RPBE run on Cl solute at the Σ5(310)[001] STGB in fcc Cu, solute concentration at the boundary of 1 atom/0.81 nm² (remark: the same calculation in r2SCAN missed its lab check) finished: E_seg,min (from a bulk Cu substitutional site, negative if bound) = -1.06 eV